Computed values

[r2SCAN] NiCu2Zn6 [P-3m1, #164]: width of hyperbolic range = 0.00 eV, mean interband ε2 from 800 to 2500 nm = 33
[r2SCAN] TbNi4Si [Cmmm, #65]: width of hyperbolic range = 0.00 eV, mean interband ε2 from 800 to 2500 nm = 48
[r2SCAN] Ag2Sn [I4/mmm]: width of hyperbolic range = 0.00 eV, mean interband ε2 from 800 to 2500 nm = 26
[r2SCAN] Y4P2SeS [P2/m, #10]: width of hyperbolic range = 0.00 eV, mean interband ε2 from 800 to 2500 nm = 3.3
[r2SCAN] Sr2Zn3Al4Ge [P-4m2, #115]: width of hyperbolic range = 0.00 eV, mean interband ε2 from 800 to 2500 nm = 33
[r2SCAN] TaNb2B4 [Immm]: width of hyperbolic range = 0.00 eV, mean interband ε2 from 800 to 2500 nm = 34
[r2SCAN] La2MgCu3Zn4 [P-4m2, #115]: width of hyperbolic range = 0.00 eV, mean interband ε2 from 800 to 2500 nm = 40
[r2SCAN] Y2Ni4AlGe3 [P-4m2, #115]: width of hyperbolic range = 0.00 eV, mean interband ε2 from 800 to 2500 nm = 30